Calculations on Pb₇ZnTe₈ [Pmmm] with DFT (PBEsol) (remark: without LO-TO splitting) yield a top zone-centre optical mode of 128 cm-1.

Calculations on GaAlAsSb [Pmc2₁] (ε_biax = +1% in the (100) plane, all other strains zero) with HSE06 hybrid DFT yield a calculated energy gap of 0.79 eV.

With r²SCAN+D3(BJ), we obtain for La₄Se₃SCl₄ [Pm] (+1.2% (001) biaxial strain) a calculated minimum direct band gap of 1.772 eV.

Calculations on Ni2Bi [Fd-3m] with HSE06 hybrid DFT yield a DOS within ~0.2 eV of EF of 0.325 states/eV per atom, a spin polarization around the Fermi energy of -38.15 % and a largest on-site spin moment of 0.577 Bohr magnetons.